Compound	Space group	Case	lab value	Theory	Remark	Result
ordered Mg0.2Cd0.8O	-	(001) surface slab, approx. thickness 9 Å, Hg instead of the outermost Cd	-	r2SCAN meta-GGA	doubtful: the gap is so narrow that the bands may be crossed or inverted	calculated direct band gap 0.310 eV
Sn3PtS8	#166	-	-	HSE06+D3	-	calculated direct band gap 2.225 eV
AgTlI2	I4/mcm	(100) surface, 4.1 Å film	-	HSE06 hybrid DFT	-	calculated direct band gap 2.916 eV
TaWReS6	Cm	-	-	r²SCAN+D3(BJ)	-	calculated direct band gap 1.155 eV
WN2	#181	(11-20) face, 6.8 Å thin film	-	HISS+SOC	doubtful: the gap is so narrow that the bands may be crossed or inverted	calculated direct band gap 0.108 eV
Li9BiSb2	#71	-	-	evGW0@r²SCAN	-	calculated direct band gap 1.369 eV
CuSnSbSe3	#11	-	-	HSE12s	-	calculated direct band gap 0.797 eV
CsHSe	#160	(11-20) face, 16.8 Å thin film	-	sX-LDA	-	calculated direct band gap 3.188 eV
Ba2SiO2S2	#11	(010) face, 15.1 Å thin film	-	DFT (PBEsol)	-	calculated direct band gap 3.232 eV
InP	-	(100) film, about 14 Å thick	-	HISS	-	calculated direct band gap 2.175 eV
In2B2PAs3	#8	(010) face, 9.3 Å thin film	-	DFT-LDA	-	calculated direct band gap 0.504 eV
ordered Zr0.6Ti0.4S2	#12	nanosheet, 1L	-	HSE06+D3(BJ)	-	calculated direct band gap 1.481 eV
Na4GaI5	#12	(100) face, 19.7 Å thin film	-	HSE06 hybrid DFT	-	calculated direct band gap 3.685 eV
AgBiOSe	#129	-	-	HSEsol+SOC	-	calculated direct band gap 0.869 eV; hole conductivity effective mass (directional harmonic mean) 0.384 m_0
SnSi2Ge3	#12	(100) face, H-terminated 17.2 Å slab	-	HSE06 hybrid DFT	-	calculated direct band gap 1.112 eV
TaAsO5	-	(100) surface slab, ~10 Å thick, indexed on the ordered crystal's axes, outermost O replaced by S	-	DFT-LDA	-	calculated direct band gap 1.248 eV
As2O3	#4	-	As2O3 (monoclinic, P21/c): band gap = 4.0 eV	HSE06+D3	-	calculated direct band gap 4.803 eV
ordered LaP0.8As0.2	#71	-	-	r²SCAN+SOC	doubtful: the gap is so narrow that the bands may be crossed or inverted	calculated direct band gap 0.264 eV
Cs2ThCl6	#225	(111) face, 6.2 Å thin film	-	TASK	-	calculated direct band gap 6.008 eV
Ra2PdO3	#71	(001) face, 20.2 Å thin film	-	HSE06 hybrid DFT	-	calculated direct band gap 2.007 eV
CsPdBr3	#15	(110) face, 19.0 Å thin film	-	LDA (VWN)	-	calculated direct band gap 0.903 eV
Ag2CdGeS4	I-42m	(100) surface, 11.2 Å film	bulk Ag2CdGeS4 (orthorhombic, Pna2_1, Pna21): band gap = 2.32 eV	HSE12	-	calculated direct band gap 2.489 eV
Cd4ZnSe2Te3	R3m	(11-20) surface, 8.8 Å film	-	HSE12	-	calculated direct band gap 2.483 eV
KAt	Fm-3m	(110) surface, 12.7 Å film	-	HSE06 hybrid DFT	-	calculated direct band gap 3.581 eV
ZrGeO4	#141	(110) face, 4.7 Å thin film	-	DFT (PBEsol)	-	calculated direct band gap 3.371 eV
Ti2RuNiSb2	I-42d	-	-	r2SCAN meta-GGA	-	calculated direct band gap 0.710 eV
Ca2CdSbBi	#36	-	-	r2SCAN meta-GGA	-	calculated direct band gap 0.528 eV
CdHg4SSe4	#119	(100) face, 6.4 Å thin film	-	DFT (PBEsol)	-	calculated direct band gap 0.777 eV
BaPdO3	#186	(10-10) face, 19.6 Å thin film	-	HSE06 hybrid DFT	-	calculated direct band gap 3.485 eV
RhNbO4	#13	(010) face, 5.7 Å thin film	-	HISS	-	calculated direct band gap 3.791 eV
Mg2CdS2Se	Cmc21	(010) surface, 10.7 Å film	-	HSE06 hybrid DFT	-	calculated direct band gap 3.367 eV
PdZnF6	#148	-	-	HISS	-	calculated direct band gap 4.886 eV